First-principles data

Formula & Symmetry & System & Functional & Result \\
\hline
Mg3Pd4Ga2 & P-3m1 & -2.4% biaxial strain in the (0001) plane & HSE12 & computed band gap 0.00 eV \\
NbTaZr & No. 156 & - & PBEsol & R at 589 nm 56.77 %; 589 nm extinction coefficient 3.187; real refractive index (193 nm) 0.911; 193 nm extinction coefficient 2.768 \\
AgCrI6Rb2 & No. 164 & - & PBEsol+DMFT & computed band gap 1.00 eV \\
AuSnBi & C2 & - & r²SCAN & V/N 27.2 Å³/atom \\
Hg2Mg5S4Se3 & No. 160 & +3% isotropic strain within the (11-20) plane & PET-MAD-S 1.6+D3(BJ) (machine-learned potential) & strain energy Es 11.01 meV per atom; direction-averaged in-plane stress σip (positive for tension) 2.437 GPa \\
HfMoS6Zr & No. 163 & - & r2SCAN+D3(BJ) & formation energy from the elements -1.44 eV atom⁻¹ \\
C5Nb2Si2V & No. 156 & - & WC & DOS within ~0.2 eV of EF 0.543 states/eV per atom \\
SSn3 & No. 25 & +1% isotropic strain within the (001) plane & PET-OMAD-S (machine-learned potential) & strain energy Es 1.510 meV per atom; direction-averaged in-plane stress σip (positive for tension) 0.935 GPa \\
Co3Sb4Sr2 & No. 115 & - & PBEsol & lowest Γ-point phonon frequency excluding acoustic modes (imaginary reported as negative) 52.49 cm-1 \\
F5HHfK2 & No. 38 & 8 GPa & B3PW91 & absorption edge at α = 10 μm⁻¹ 7.471 eV; R at 589 nm 5.208 %; real refractive index (589 nm) 1.591; 589 nm extinction coefficient 0.000; real refractive index (193 nm) 1.766; 193 nm extinction coefficient 0.000 \\
GeO12Se4Ti & No. 2 & - & r²SCAN & formation energy from the elements -1.42 eV atom⁻¹ \\
Bi2O2Se & I4/mmm & -2.4% uniaxial strain along [100] & r²SCAN & computed minimum direct band gap 1.680 eV \\